First-principles data

When Ti at the Σ5 (310)[001] symmetric tilt grain boundary in bcc W (1.26 solute atoms per nm²) is calculated with GGA-PBEsol (remark: the same calculation in r2SCAN missed its lab check; the solute's site lies off the boundary plane), the energy change on moving the solute from its most stable bulk W site to the most stable segregation site (negative if bound) is 0.13 eV.